First-principles data

Crystal; Symmetry; Case; Functional; Remark; Fermi contact hyperfine constant of ⁷⁵As [MHz]; ⁷⁵As anisotropic hyperfine constant b (A∥ = a + 2b) [MHz]
zinc-blende GaAs; F-43m; S on As's site next to a vacancy of Ga, charge 0, spin 1, about Cs symmetry, nucleus: As with 4 Ga at 2.45 to 2.48 Å, 4.11 Å from the atom with the most spin, mean of 2 alike; DD-PBE0 on HSE06 geometries; "the ground state is unsure; the isotropic part lacks core polarization"; 11.0; 7.89
diamond (carbon); -; complex formed by a substitutional As dopant and a substitutional N dopant, charge +1, spin 1/2, about Cs symmetry, nucleus: As with 1 N at 1.71 Å and 3 C at 1.77 to 1.78 Å, part of the defect, 2.71 Å from the atom with the most spin; DD-PBE0 on HSE06 geometries; the isotropic part lacks core polarization; -2.13; -1.15
GaN (gallium mononitride); -; complex formed by As incorporated on the N sublattice and H in an interstitial position, charge 0, spin 1/2, about Cs symmetry, nucleus: As with 4 Ga at 2.27 to 2.30 Å, part of the defect, 3.21 Å from the atom with the most spin; DFT-HSE06; "this charge is never the stable one; the isotropic part lacks core polarization; in a test radical the isotropic part was over 25% off the all-electron value"; 6.79; 0.35
α-quartz SiO2; P3221; As on Si's site next to Hf on Si's site, charge 0, spin 1/2, about C1 symmetry, nucleus: As with 4 O at 1.72 to 1.86 Å, part of the defect and with the most spin; DFT-HSE06; "this charge is never the stable one; the isotropic part lacks core polarization; in a test radical the isotropic part was over 25% off the all-electron value"; 4028; 105
rutile GeO2; P42/mnm; As on Ge's site next to a vacancy of Ge, charge -2, spin 1/2, about C1 symmetry, nucleus: As with 6 O at 1.71 to 1.93 Å, part of the defect, 4.41 Å from the atom with the most spin; DD-PBE0 on HSE06 geometries; the isotropic part lacks core polarization; -0.47; 0.14